Computed values

Compound, Case, Theory, Remark, Shift of the electron barrier (positive if the effective work function rises) [eV]
interstitial H in a stack of amorphous Al2O3 between Mo(110) electrodes with 6.2 more O per nm², "3.3 Å inside the electrode from interface 1, 8.9×10¹³ per cm²", LAK, one site in one model; only its sign was checked against measurements, -0.03
extra H atom at an interstitial site in a stack of amorphous Al2O3 between TiN(001) electrodes, "3.6 Å inside the electrode from interface 2, 8.6×10¹³ per cm²", LAK, one site in one model; only its sign was checked against measurements, 0.02
F on O's site in a stack of amorphous HfO2 between TiN(001) electrodes, "2.0 Å from the electrode's outer plane at interface 1, at a site bonded to 2 Hf + 1 Ti, 8.6×10¹³ per cm²", DFT (PBEsol), one site in one model; only its sign was checked against measurements, -0.13
substitutional Al_Zr in a TiN(111)/o-Hf0.5Zr0.5O2/TiN(111) stack, "2.8 Å from the electrode's outer plane at interface 1, at a site bonded to 6 O, 6.3×10¹³ per cm²", LAK, one site in one model; the oxide holds a little charge at the Fermi level; only its sign was checked against measurements, 0.09
H on O's site in a stack of amorphous SiO2 between TiN(001) electrodes with 1.7 more O per nm², "2.0 Å from the electrode's outer plane at interface 1, at a site bonded to 2 Si + 1 Ti, 8.6×10¹³ per cm²", LAK, one site in one model; another form of the defect shifts it differently; only its sign was checked against measurements, 0.15
La on Hf's site in a stack of monoclinic HfO2(010) between Pt(111) electrodes, "2.3 Å from the electrode's outer plane at interface 1, at a site bonded to 7 O, 9.4×10¹³ per cm²", HSE06 hybrid DFT, one site in one model; includes another atom's leaving its site; run without spin; only its sign was checked against measurements, 0.00
Y on Hf's site in a stack of amorphous HfO2 between Ru(0001) electrodes, "2.7 Å from the electrode's outer plane at interface 1, at a site bonded to 5 O + 3 Ru, 10.5×10¹³ per cm²", HSE06 hybrid DFT, one site in one model; run without spin; only its sign was checked against measurements, 0.28
H on O's site in a stack of amorphous HfO2 between Ti3AlC(001) electrodes, "1.8 Å from the electrode's outer plane at interface 1, at a site bonded to 1 Al + 2 Hf, 7.2×10¹³ per cm²", LAK, one site in one model; only its sign was checked against measurements, -0.04
Al on Zr's site in a stack of orthorhombic Hf0.5Zr0.5O2 between W(001) electrodes with 6.0 more O per nm², "3.1 Å from the electrode's outer plane at interface 1, in the orthorhombic Hf0.5Zr0.5O2, at a site bonded to 7 O, 7.5×10¹³ per cm²", DFT (PBEsol), one site in one model; only its sign was checked against measurements, -0.06
F on O's site in a stack of amorphous SiO2 between W(110) electrodes with 1.8 more O per nm², "3.0 Å from the electrode's outer plane at interface 1, at a site bonded to 1 Si + 2 W, 8.8×10¹³ per cm²", r2SCAN meta-GGA, one site in one model; the defect moves or rebonds away from this site; includes a wider rearrangement of the stack; only its sign was checked against measurements, 0.18
Al on N's site in a stack of monoclinic ZrO2(010) between TiN(001) electrodes with 5.5 more O per nm², "2.0 Å from the electrode's outer plane at interface 1, at a site bonded to 5 Ti, 9.2×10¹³ per cm²", HSE06 hybrid DFT, one site in one model; the defect moves or rebonds away from this site; includes another atom's leaving its site; only its sign was checked against measurements, -0.41
O_N in the TaN(001)/a-HfO2/TaN(001) stack with 4.8 excess O per nm², "0.9 Å from the electrode's outer plane at interface 1, at a site bonded to 1 Hf + 5 Ta, 8.0×10¹³ per cm²", r2SCAN meta-GGA, one site in one model; only its sign was checked against measurements, -0.02
interstitial O in a stack of amorphous Al2O3 between W(110) electrodes with 6.2 more O per nm², "1.4 Å from the electrode's outer plane at interface 1, 8.8×10¹³ per cm²", DFT (PBEsol), one site in one model; only its sign was checked against measurements, 0.17
O vacancy in a stack of amorphous Al2O3 sandwiched between TaN(001) electrodes, "1.9 Å from the electrode's outer plane at interface 1, at a site bonded to 2 Al + 1 Ta, 8.0×10¹³ per cm²", LAK, one site in one model; includes a wider rearrangement of the stack; another form of the defect shifts it differently; only its sign was checked against measurements, 0.36
O vacancy in W(110)/a-HfO2/W(110) with Δn_O = +6.2 nm⁻², "3.6 Å from the electrode's outer plane at interface 2, in the amorphous HfO2, at a site bonded to 4 Hf, 8.8×10¹³ per cm²", HSE06 hybrid DFT, one site in one model; only its sign was checked against measurements, 0.01
B_i in a stack of amorphous SiO2 between Ru(0001) electrodes at 1.1 excess O per square nanometre, "1.4 Å from the electrode's outer plane at interface 1, 10.5×10¹³ per cm²", LAK, one site in one model; only its sign was checked against measurements, -0.34